Crystal  Space group  Theory  Mean atomic volume [Å³/atom]
Ni2Cu3  R-3m, #166  DFT-r2SCAN  11